First-principles data

compound; space group; case; functional; remark; isotropic ⁴⁵Sc hyperfine coupling constant A_iso [MHz]; (A_∥ − a_iso)/2 for the ⁴⁵Sc nucleus [MHz]
rock-salt magnesia; -; boron-scandium pair (B_Mg–Sc_Mg), charge -1, spin 1/2, about Cs symmetry, nucleus: Sc with 6 O at 2.05 to 2.41 Å and 1 B at 2.38 Å, part of the defect, 2.38 Å from the atom with the most spin; HSE; transition-metal guests' couplings missed their lab check; -8.84; 8.86
4H-SiC; P63mc; Sc on Si's site next to vanadium (V, which isn't a vacancy) on Si's site, 4H polytype, charge -1, spin 1/2, on the quasi-cubic site of Si and the quasi-cubic site of Si, about C1 symmetry, nucleus: Sc with 4 C at 2.10 to 2.14 Å, part of the defect, 3.09 Å from the atom with the most spin; PBEsol on HSE06 geometries; transition-metal guests' couplings missed their lab check; -10.3; -1.64
hexagonal gallium(III) nitride; -; scandium-vacancy pair (Sc_Ga–v_Ga), charge 0, spin 3/2, about Cs symmetry, nucleus: Sc with 4 N at 1.99 to 2.11 Å, part of the defect, 4.63 Å from the atom with the most spin; DD-PBE0 on HSE06 geometries; transition-metal guests' couplings missed their lab check; -0.01; 0.98
o-hafnium dioxide; Pca2₁; magnesium-scandium pair (Mg_Hf–Sc_Hf), charge 0, spin 1/2, about C1 symmetry, nucleus: Sc with 6 O at 2.02 to 2.26 Å, part of the defect, 4.17 Å from the atom with the most spin; r2SCAN on HSE06 geometries; "transition-metal guests' couplings missed their lab check; a lower, rearranged state exists; the electron may be partly the host's own"; -0.74; 0.58